First-principles data

| Formula | Space group | Functional | Calculated energy gap [eV] |
|---|---|---|---|
| Ca3TaN3 | Cmcm | DFT-HSE06 | 1.22 |